Simulation summary

[r2SCAN+D3(BJ)] La2HfN (space group #71): mean density of states in a window of roughly ±0.2 eV centred on E_F = 0.748 states/eV per atom, Fermi velocity averaged over the Fermi surface = 3.446 10⁵ m/s
[r2SCAN] SnGe8C (space group R3m) (remark: doubtful: the cell may not be fully relaxed; without LO-TO splitting): ω_max(Γ) = 625 1/cm